ZrSSe [P6₃mc], neutral selenium vacancy, supercell of 24 atoms
functional: r2SCANh
remark: doubtful: a hybrid seldom loses a moment, so this one has probably kept a false state from its start
calculated width of the largest electronic gap close to E_F: 0.892 eV
calculated energy of the lowest unoccupied state relative to the highest occupied state: 0.155 eV
net magnetic moment of the simulation cell (spin only): 0.000 Bohr magnetons
largest on-site spin moment: 0.037 Bohr magnetons
observed: ZrSSe (P-3m1): band gap = 1.46 eV (single crystal, n-type, approximate)

Zr₂BiNaO₆ [R3], lead incorporated on the bismuth sublattice, substituted fraction x = 1/4
functional: DFT-r2SCAN
net magnetic moment of the simulation cell (spin only): 1 Bohr magnetons
largest on-site spin moment: 0.179 Bohr magnetons